Compound  Case  Functional  Remark  Result
B3-type BeO with Zn at 50% cation-site occupancy  zero stress, one Be<sub>24</sub>Zn<sub>24</sub>O<sub>48</sub> special quasirandom structure (SQS)  r²SCAN+rVV10  -  effective coordination number of Be 3.9; mean bond length of Be 1.677 Å; effective coordination number of Zn 4.0; mean bond length of Zn 1.942 Å; effective coordination number of O 3.3; mean bond length of O 1.752 Å
rocksalt SrO with 1 Sr replaced by Be in a supercell of 16 formula units  fully relaxed, space group R3m  r²SCAN+rVV10  not checked against measurements  effective coordination number of Be 3; largest displacement of Be from its ideal site 1.20 Å; largest displacement of O from its ideal site 0.47 Å